Simulation summary

| compound | symmetry | system | theory | avg. distance from Si to its 4 NNs [Å] | avg. distance from Ge to its 4 NNs [Å] |
|---|---|---|---|---|---|
| monoclinic SiGeN2O | Cm, monoclinic | 2 + 2 superlattice | LDA | 1.707 | 1.808 |